First-principles data

Formula & Space group & Case & Theory & Remark & Result \\
\hline
elemental silicon (Si) & - & boron interstitial (B$_\text{i}$), q = -1, n$_{def}$ = 1 × 10²⁰ cm⁻³, no scattering by free carriers & HSE06 (partly with r2SCAN force constants) + T-matrix and Boltzmann transport & the same calculation in r2SCAN missed its lab check on dopants that give free carriers; rough, as its electronic state depends on the k-points & phonon thermal conductivity at room temperature with mean free paths limited to 20 nm by boundary scattering 12.6 W/mK; phonon thermal conductivity at room temperature with mean free paths limited to 100 nm by boundary scattering 23.2 W/mK; phonon thermal conductivity at room temperature with mean free paths limited to 1000 nm by boundary scattering 36.9 W/mK \\
indium monoarsenide (InAs) & - & niobium incorporated on the indium sublattice (Nb$_\text{In}$), charge state +1, 1 unpaired electron, free-carrier scattering neglected, defect concentration 1 × 10²⁰ cm⁻³ & HSE06 (partly with r2SCAN force constants) + T-matrix and Boltzmann transport & the same calculation in r2SCAN missed its lab check on dopants that give free carriers; the defect's scattering is probably a little low; leaves out scattering by the defect's spin or reorientation; from a small supercell, whose images affect the defect strongly & phonon thermal conductivity at room temperature with mean free paths limited to 20 nm by boundary scattering 2.84 W/mK; phonon thermal conductivity at room temperature with mean free paths limited to 100 nm by boundary scattering 5.76 W/mK; phonon thermal conductivity at room temperature with mean free paths limited to 1000 nm by boundary scattering 10.9 W/mK \\
3C-SiC & F-43m & interstitial Mn, charge +2, 5 unpaired electrons, no free-carrier scattering & PBEsol (partly with r2SCAN force constants) + T-matrix and Boltzmann transport & the same calculation in r2SCAN missed its lab check on dopants that give free carriers; the defect's scattering is probably a little low; leaves out scattering by the defect's spin or reorientation; may not be converged in the phonon mesh; rough, as it's largely extrapolated to long waves & phononic thermal conductivity at room temperature with 1 × 10²¹ defects per cubic centimetre 83.9 W/mK \\
c-indium sesquioxide & - & nitrogen interstitial (N$_\text{i}$), q = +3, n$_{def}$ = 1 × 10²⁰ cm⁻³, no scattering by free carriers & PBEsol (partly with r2SCAN force constants) + T-matrix and Boltzmann transport & the same calculation in r2SCAN missed its lab check on dopants that give free carriers; the defect's scattering is probably a little low; rough, as an atom is too loosely held to be harmonic & phonon thermal conductivity at room temperature with mean free paths limited to 20 nm by boundary scattering 2.94 W/mK; phonon thermal conductivity at room temperature with mean free paths limited to 100 nm by boundary scattering 4.38 W/mK; phonon thermal conductivity at room temperature with mean free paths limited to 1000 nm by boundary scattering 6.89 W/mK \\
zinc-blende aluminum monophosphide & - & boron incorporated on the phosphorus sublattice (B$_\text{P}$), defect conc. 1E20/cm³, zero charge, 2 unpaired e⁻ & HSE06 (partly with r2SCAN force constants) + T-matrix and Boltzmann transport & the same calculation in r2SCAN missed its lab check; leaves out scattering by the defect's spin or reorientation; rough, as its electronic state depends on the k-points; rough, as an atom is too loosely held to be harmonic & κ$_{lat}$ at room temperature with the defects modeled as pure mass disorder 89.3 W/mK; lattice thermal conductivity at room temperature with defect scattering from force-constant changes only 36.0 W/mK \\
ZnInGaO4 & R3m & Pb on In's site, ordered model, charge +1, no free-carrier scattering, 1e20 defects/cm³, averaged over directions & HSE06 (partly with r2SCAN force constants) + T-matrix and Boltzmann transport & the same calculation in r2SCAN missed its lab check on dopants that give free carriers; the real, disordered material conducts heat much less well & κ$_{lat}$ at room temperature with the defects modeled as pure mass disorder 21.6 W/mK \\
magnesium monoxide (MgO) & - & copper incorporated on the magnesium sublattice (Cu$_\text{Mg}$), neutral charge state with 1 unpaired electron & r2SCAN + T-matrix and Boltzmann transport & this method missed its lab check; leaves out scattering by the defect's spin or reorientation & phonon thermal conductivity at room temperature and a defect density of 1 × 10¹⁷ cm⁻³ 53.8 W/mK; κ$_{ph}$ (T = 300 K, n$_{def}$ = 1 × 10¹⁸ cm⁻³) 53.6 W/mK; κ$_L$ at room temperature with 1 × 10¹⁹ defects/cm³ 52.0 W/mK; lattice thermal conductivity at room temperature for a defect concentration of 1 × 10²⁰ cm⁻³ 42.9 W/mK; phononic thermal conductivity at room temperature with 1 × 10²¹ defects per cubic centimetre 22.5 W/mK \\
gallium mononitride (GaN) & - & platinum incorporated on the gallium sublattice (Pt$_\text{Ga}$), charge state -1, 2 unpaired electrons, free-carrier scattering neglected, defect concentration 1 × 10²⁰ cm⁻³, directionally averaged & HSE06 (partly with r2SCAN force constants) + T-matrix and Boltzmann transport & the same calculation in r2SCAN missed its lab check on dopants that give free carriers; leaves out scattering by the defect's spin or reorientation & κ$_{lat}$ at room temperature with the defects modeled as pure mass disorder 111 W/mK \\
α-Al2O3 & R-3c & Sc on Al's site, charge -1, 1 unpaired electron, no free-carrier scattering, 1e20 defects/cm³ & r2SCAN + T-matrix and Boltzmann transport & this method missed its lab check on dopants that give free carriers; the defect's scattering is probably a little low; leaves out scattering by the defect's spin or reorientation & in-plane (⊥ c) lattice thermal conductivity at room temperature 33.1 W/mK; κ$_L$ ∥ c at room temperature 34.0 W/mK \\